{"compound": "tetragonal SrMgPdGe2", "space_group": "I-4m2", "method": "r2SCAN+rVV10", "formation energy [eV per atom]": -0.65}
{"compound": "monoclinic TaSnPtS6", "space_group": "Cm", "method": "SOGGA", "remark": "doubtful: it includes the strain energy of another functional's geometry", "formation energy [eV per atom]": -0.57}
{"compound": "rhombohedral scandium sesquitelluride", "space_group": "R-3", "method": "SevenNet-l3i5 (machine-learned potential)", "formation energy [eV per atom]": -1.25}
{"compound": "Ag2Zn2InGaS6", "space_group": "P1", "method": "GGA-PBEsol", "remark": "doubtful: it relaxed to a cell whose proportions differ from the given one's by over 8%", "formation energy [eV per atom]": -0.58}